Calculated properties

LAK run on InGaAl2N3As (Pm) (remark: doubtful: it includes the strain energy of another functional's geometry) finished: energy of mixing from Ga2Al2N3As and In2Al2N3As in the Pm structure = 62.27 meV/atom